First-principles data

crystal, symmetry, system, method, result, observed
Li11Sb2N7, P1, -, r²SCAN+rVV10, volume 10.3 Å³/atom, -
Cm3NCl6, P-1, -, r²SCAN+rVV10, formation energy -2.44 eV/atom, -
Co4Mn2Sc3Sb5, P-4, -, DFT (r2SCAN), formation energy -0.47 eV/atom, -
Na3Mn8As3Te5, Pmm2, -, r²SCAN+rVV10, net magnetic moment 0.00 μB/atom, -
KNbSe2, P63/mmc, -, DFT (r2SCAN), mass that the first step gives off as Se 18.2 %, -
K3Rb5O4, Pm, -, DFT (r2SCAN), formation energy -1.09 eV/atom, -
HfAl4C4, P-3m1, -, DFT (r2SCAN), formation energy -0.40 eV/atom, -
CoFeB, Fmmm, -, DFT (r2SCAN), volume 8.8 Å³/atom, -
Mn2GeO4, Fd-3m, -, DFT (r2SCAN), density 5.28 g/cm³; energy above competing phases 11 meV/atom; cohesive energy 5.00 eV/atom, "Mn2GeO4 (δ, Sr2PbO4 type, Pbam): density = 5.676 g/cm³ (X-ray density, quenched from high pressure, X-ray diffraction)"
LiF, Fm-3m, gap: HSE06, "the Bethe-Salpeter equation (on r²SCAN's bands, from HSE06's gap)", photon energy of the first bright exciton (counted from HSE06's gap) 9.33 eV, -
Y5Na2Rb3O10, P-1, -, DFT (r2SCAN), formation energy -2.94 eV/atom, -
OsNbSb, F-43m, -, DFT (r2SCAN), density 11.28 g/cm³; energy above competing phases -149 meV/atom; cohesive energy 6.09 eV/atom, -